Computed values

Formula, System, Method, Remark, Projectile depth after 1.2 fs [Å], Projectile depth after 7.1 fs [Å], Projectile depth after 13.1 fs [Å], Projectile depth after 19.7 fs [Å], Projectile depth after 21.3 fs [Å], Projectile depth after 35.2 fs [Å]
clean (-111) surface of monoclinic HfO2, "one impact of a neutral 25 eV Ar atom, incident along the normal, aimed at a point 0.1 Å from the highest atom, which is O, on a line that passes 0.10 Å from O at the top and 1.82 Å from Hf 0.9 Å below the top, slab at 0 K, depths below the host's highest atom, negative above it", r2SCAN molecular dynamics, "one trajectory, not a mean", -3.32, -2.67, -2.02, -1.39, -1.26, -0.73